Compound; Space group; experimental value; Theory; Superconducting temperature by anisotropic Eliashberg theory [K]
θ-Al₂Cu; -; superconducting temperature = 1 K; anisotropic Eliashberg theory in PBEsol; 0.3
tetragonal NiLaN; No. 131; -; anisotropic Eliashberg theory in PBEsol; 0.9